BaAl2As2 in P21/c, electrons
functional: r2SCAN with spin–orbit coupling
Seebeck coefficient (1e+18 cm⁻³ doping, 300 K): -514 uV/K
Seebeck coefficient (1e+19 cm⁻³ doping, 300 K): -321 uV/K
Seebeck coefficient (1e+20 cm⁻³ doping, 300 K): -154 uV/K
Seebeck coefficient (1e+21 cm⁻³ doping, 300 K): -47 uV/K

4H-CdBr2, electrons
functional: HSE06 with spin–orbit coupling
Seebeck coefficient (1e+18 cm⁻³ doping, 300 K): -330 uV/K
Seebeck coefficient (1e+19 cm⁻³ doping, 300 K): -148 uV/K
Seebeck coefficient (1e+20 cm⁻³ doping, 300 K): -43 uV/K

Sr2SnS4 in Ama2, electrons
functional: HSE06 with spin–orbit coupling
Seebeck coefficient (1e+18 cm⁻³ doping, 300 K): -389 uV/K
Seebeck coefficient (1e+19 cm⁻³ doping, 300 K): -200 uV/K
Seebeck coefficient (1e+20 cm⁻³ doping, 300 K): -64 uV/K
Seebeck coefficient (1e+21 cm⁻³ doping, 300 K): -22 uV/K

cubic pyrochlore Y2Ge2O7, electrons
functional: r2SCAN with spin–orbit coupling
Seebeck coefficient (1e+18 cm⁻³ doping, 300 K): -356 uV/K
Seebeck coefficient (1e+19 cm⁻³ doping, 300 K): -171 uV/K
Seebeck coefficient (1e+20 cm⁻³ doping, 300 K): -49 uV/K

HgZn3Se4 in Pmn21, holes
functional: HSE06 with spin–orbit coupling
Seebeck coefficient (1e+18 cm⁻³ doping, 300 K): 446 uV/K
Seebeck coefficient (1e+19 cm⁻³ doping, 300 K): 262 uV/K
Seebeck coefficient (1e+20 cm⁻³ doping, 300 K): 126 uV/K
Seebeck coefficient (1e+21 cm⁻³ doping, 300 K): 40 uV/K

ErAgS2 in I41md, holes
functional: HSE
Seebeck coefficient (1e+18 cm⁻³ doping, 300 K): 572 uV/K
Seebeck coefficient (1e+19 cm⁻³ doping, 300 K): 375 uV/K
Seebeck coefficient (1e+20 cm⁻³ doping, 300 K): 186 uV/K
Seebeck coefficient (1e+21 cm⁻³ doping, 300 K): 40 uV/K

C12H10Cl2HgN2O4 in P-1, electrons
functional: HSE06 with spin–orbit coupling
remark: The electrons are so heavy that they may hop rather than move in bands, which the calculation assumes
Seebeck coefficient (1e+18 cm⁻³ doping, 300 K): -649 uV/K
Seebeck coefficient (1e+19 cm⁻³ doping, 300 K): -450 uV/K
Seebeck coefficient (1e+20 cm⁻³ doping, 300 K): -253 uV/K
Seebeck coefficient (1e+21 cm⁻³ doping, 300 K): -77 uV/K

Sn2Te5 in C2/m, electrons
functional: r2SCAN with spin–orbit coupling
remark: The undoped crystal's own electrons and holes change the coefficient by 10 μV/K or more up to 10¹⁸ per cm³ at 300 K, up to 10¹⁹ at 600 K and up to 10²⁰ at 900 K, and the second set's often at heavier doping and lower temperature too. Those values, of which some even have their sign reversed, hang on the gap, and on giving electrons and holes the same relaxation time. r2SCAN usually makes a gap too narrow. HSE06 gives these bands a gap of 0.32 eV
Seebeck coefficient (1e+18 cm⁻³ doping, 300 K): -239 uV/K
Seebeck coefficient (1e+19 cm⁻³ doping, 300 K): -119 uV/K
Seebeck coefficient (1e+20 cm⁻³ doping, 300 K): -81 uV/K
Seebeck coefficient (1e+21 cm⁻³ doping, 300 K): -58 uV/K

Cs2ZrCl6 in Fm-3m, holes
functional: r2SCAN with spin–orbit coupling
Seebeck coefficient (1e+18 cm⁻³ doping, 300 K): 739 uV/K
Seebeck coefficient (1e+19 cm⁻³ doping, 300 K): 540 uV/K
Seebeck coefficient (1e+20 cm⁻³ doping, 300 K): 344 uV/K
Seebeck coefficient (1e+21 cm⁻³ doping, 300 K): 153 uV/K

Ba3ZnPtO6 in R-3c, electrons
functional: r2SCAN with spin–orbit coupling
remark: The electrons are so heavy that they may hop rather than move in bands, which the calculation assumes
Seebeck coefficient (1e+18 cm⁻³ doping, 300 K): -768 uV/K
Seebeck coefficient (1e+19 cm⁻³ doping, 300 K): -569 uV/K
Seebeck coefficient (1e+20 cm⁻³ doping, 300 K): -372 uV/K
Seebeck coefficient (1e+21 cm⁻³ doping, 300 K): -183 uV/K

BaAu2O4 in I41/a, holes
functional: r2SCAN with spin–orbit coupling
remark: The holes are so heavy that they may hop rather than move in bands, which the calculation assumes
Seebeck coefficient (1e+18 cm⁻³ doping, 300 K): 713 uV/K
Seebeck coefficient (1e+19 cm⁻³ doping, 300 K): 516 uV/K
Seebeck coefficient (1e+20 cm⁻³ doping, 300 K): 328 uV/K
Seebeck coefficient (1e+21 cm⁻³ doping, 300 K): 177 uV/K

BaSi2O2N2 in Pbcn, holes
functional: HSE06 with spin–orbit coupling
Seebeck coefficient (1e+18 cm⁻³ doping, 300 K): 581 uV/K
Seebeck coefficient (1e+19 cm⁻³ doping, 300 K): 384 uV/K
Seebeck coefficient (1e+20 cm⁻³ doping, 300 K): 196 uV/K
Seebeck coefficient (1e+21 cm⁻³ doping, 300 K): 69 uV/K